First-principles data

crystal  symmetry  system  functional  remark  fraction of the ballistic conductance carried by layer 6 from the top (Si) [%]  fraction of the ballistic conductance carried by layer 7 from the top (Si) [%]  fraction of the ballistic conductance carried by layer 8 from the top (Ti) [%]  fraction of the ballistic conductance carried by layer 9 from the top (Si) [%]
TiSi2  Fddd  freestanding (010) thin film (t = 0.62 nm), cell setting a shortest and c longest, 9 layers thick, Si termination top and bottom with the cut 0.72 Å above the next Ti layer, ordered adsorbed N at 4.9 nm⁻² on the top side only, 300 K, current flowing along [100], decomposed by projecting onto atomic spheres  r²SCAN  partly reconstructed from the ideal cut  3.6  3.6  37.7  5.9